DFT results

1. wurtzite AlN (P63mc), Mo on Al's site, charge +2, spin 1/2, about Cs symmetry, nucleus: N with 1 Mo at 1.88 Å and 3 Al at 1.95 to 2.01 Å, 1.88 Å from the atom with the most spin: DFT-HSE06 smallest-magnitude principal value of the ¹⁴N hyperfine tensor 0.86 MHz, intermediate-magnitude principal value of the ¹⁴N hyperfine tensor -3.75 MHz, principal ¹⁴N hyperfine coupling constant of largest magnitude -4.75 MHz, core-polarization contribution to the ¹⁴N isotropic hyperfine coupling constant 0.05 MHz